compound	case	theory	remark	result
amorphous HfO2/amorphous In3GaZn2O8 heterostructure	Hf atom (bonded to 5 O at 1.90 to 2.10 Å; 4.5 Å from the defect's centre; 1.6 Å into the amorphous HfO2 from the interface) at an O vacancy with added H (charge +3; 0.3 Å into the amorphous HfO2 from the interface) in a stack	PBEsol ΔSCF on HSE06 geometries	atoms' shifts narrowly missed their lab check; one small model of the interface; includes a wider rearrangement of the stack; atoms move off their sites; the passivant doesn't stay bonded at the defect; the frozen core made Hf's shifts 21% too large in test molecules	Hf 4f core-level shift (CLS) referenced to the same atom in the defect-free cell 0.67 eV; Hf 4f core-level shift in the initial-state approximation, with respect to the same atom in the absence of the defect 0.66 eV; ΔE_B^final(Hf 4f), screening term only, vs. the same atom without the defect 0.01 eV
*BH2Br → *BH2 + *Br over Mo(321)	-	harmonic transition-state theory on optB88-vdW//rev-vdW-DF2	the same calculation in rev-vdW-DF2 missed its lab check on barriers	log10 of the forward rate coefficient in s⁻¹ at 200 °C 12.8; log10 of the forward rate coefficient in s⁻¹ at 300 °C 12.8; log10 of the forward rate coefficient in s⁻¹ at 400 °C 12.7; log10 of the site-normalized backward rate constant in s⁻¹ at unit coverages, 300 °C -0.8; log10 γ at 300 °C, γ = reaction probability per gas-surface collision 0.0